First-principles data

According to PBEsol, B1 LiCl has a calculated smallest direct gap of 6.372 eV. Experimentally, it has a band gap of 9.4 eV (rock salt, mostly low-temperature values).